Calculated properties

compound	symmetry	case	functional	remark	result
added nitrogen atom in amorphous Ta₅₀C₂₅N₂₅	-	in one cell, at the highest saddle of the easiest endless path, with nearby atoms C 1.48, Ta 2.06, Ta 2.06, Ta 2.09 Å away	r2SCAN	a learned potential made the glass	net Bader charge of the nitrogen atom -1.46 e; estimated partial volume per N atom 8.4 Å3; max. host atom displacement (Ta moves most) 0.29 Å
hydroxylated hexagonal La2O3(0001), with 10.0 OH per nm²	-	N atom (in C12H29N3Ta; bonded to C and Ta; accepting an H bond from O) of the adsorbed product of the step O-H* + Ta(NtBu)(NEt2)3 → O-Ta(NtBu)(NEt2)2* + HNEt2, coverage 0.83 per nm²	r2SCAN on r2SCAN+rVV10 geometries	one of several forms of this termination; the surface is metastable, as it has a lower form; the product may have lower forms	atoms-in-molecules (AIM) charge on N in the ground state -1.34 e
hydroxylated (001) surface of anatase TiO₂ with 4.7 terminal OH groups per nm²	-	N atom (bonded to C and N, and to Ti of the surface) of intact adsorbed 1,2,4-triazole, adsorbed at a surface density of 0.78 × 10¹⁴ per cm²	r2SCAN on r2SCAN+rVV10 geometries	the real surface's full reconstruction is left out	atoms-in-molecules (AIM) charge on N in the ground state -0.82 e; final-state Bader charge of N, including the core-hole charge -0.81 e; extra electrons in the adsorbate's Bader volumes with the core hole relative to the ground state (overestimate of charge transfer) 0.17
wurtzite AlN	P6₃mc, No. 186	defect pair of yttrium at the aluminum position and a nitrogen interstitial, charge +3, atom: N with 2 N at 1.26 to 1.41 Å, 1 Al at 1.88 Å and 1 Y at 2.74 Å, part of the defect	r2SCAN	-	QTAIM atomic charge of N in the ground state -0.41 e
amorphous Ta2O5 with 4.7 OH per nm²	-	N atom (in C6H18N3Zr; bonded to 2 C and Zr; accepting an H bond from O; one of 3 alike) of the adsorbed product of the step O-H* + Zr(NMe2)4 → O-Zr(NMe2)3* + HNMe2, coverage 0.79 per nm²	r2SCAN on r2SCAN+rVV10 geometries	one small patch, and a learned potential made the glass; the surface is metastable, as it has a lower form; the product may have lower forms	atoms-in-molecules (AIM) charge on N in the ground state -1.31 e; final-state Bader charge of N, including the core-hole charge -1.21 e; extra electrons in the adsorbate's Bader volumes with the core hole relative to the ground state (overestimate of charge transfer) 0.15; spread of the N 1s initial-state shifts across like atoms (highest minus lowest) 0.37 eV
wurtzite GaN	P63mc	Ge on Ga's site next to Mg on Ga's site, charge 0	r2SCAN	-	Bader effective charge of an individual N atom at a distance of 3.4 Å from the defect center -1.72 e; Bader effective charge of an individual Ga atom at a distance of 3.5 Å from the defect center 1.61 e; average partial charge from Bader analysis of 3 gallium atoms 4.2 Å away from the defect center 1.61 e; Bader effective charge of an individual Ga atom at a distance of 4.8 Å from the defect center 1.61 e
Ru(0001) with 1 ML of H in fcc sites	-	N atom (in C16H40N4Ta, which has no bond to the surface; bonded to C and Ta) of reacted Ta(NtBu)(NEt2)3 (turned into C16H40N4Ta (with H from the slab, with no bond to the surface)), adsorbed at a surface density of 0.63 × 10¹⁴ per cm²	r2SCAN on r2SCAN+rVV10 geometries	other products may be lower; the hole is probably overscreened in this small cell; a charge-transfer final state, so the main line may lie higher	final-state Bader charge of N, including the core-hole charge -1.16 e; extra electrons in the adsorbate's Bader volumes with the core hole relative to the ground state (overestimate of charge transfer) 0.56
ZnO(0001) (wurtzite, hydroxylated, 5.6 bridging OH/nm²)	-	N atom (in C5H15N2Sn; bonded to 2 C and Sn) of the adsorbed product of the step O-H* + SnMe(NMe2)3 → O-SnMe(NMe2)2* + HNMe2, adsorbed at a surface density of 0.92 × 10¹⁴ per cm²	r2SCAN on r2SCAN+rVV10 geometries	the slab has an unscreened polarization field; the product may have lower forms	atoms-in-molecules (AIM) charge on N in the ground state -1.24 e; final-state Bader charge of N, including the core-hole charge -1.18 e; extra electrons in the adsorbate's Bader volumes with the core hole relative to the ground state (overestimate of charge transfer) 0.19